Simulation summary

Within DFT-PBEsol, a 2D form of CaSnO2 is found to have an ionisation energy of 3.7 eV.
A 2D form of HfSnS4 was studied in hybrid DFT (HSE06), where its ionisation energy equals 7.2 eV.
Within DFT (LDA), a 2D form of ordered Sb2Se1.5Te1.5 (isotropic in-plane strain of -3%) is found to have an ionisation energy of 4.9 eV.
A sheet of ZrSe2 was studied in DFT (r2SCAN), where its ionisation energy equals 6.0 eV.
Within DFT-PBEsol, a 2D form of BiSbTe3 (uniaxial strain of +0.75% in the sheet plane, transverse to the shortest primitive vector) is found to have an ionisation energy of 5.2 eV.
A 2D form of MoSSe was studied in HSEsol (remark: doubtful), where its ionisation energy equals 5.8 eV.
A sheet of HfSe2 (on the lattice of HfS2) was studied in hybrid DFT (HSE06), where its ionisation energy equals 5.6 eV.
A 2D form of PtZrSSe3 (isotropic in-plane strain of +1.5%) was studied in HSE06@PBE (remark: doubtful), where its ionisation energy equals 6.0 eV.
Within PBE+D3(BJ), a 2D form of In2PBr (isotropic in-plane strain of +2.4%) (remark: doubtful: the k-points may have missed a band edge, or a crossing of bands) is found to have an ionisation energy of 5.7 eV.
A 2D form of ordered AlTe0.25Se0.625S0.125 was studied in LAK, where its ionisation energy equals 5.8 eV.
A sheet of NiH2O2 was studied in LDA+U, where its ionisation energy equals 3.5 eV.
A sheet of InCl3 was studied in HSE06@PBE, where its ionisation energy equals 9.2 eV.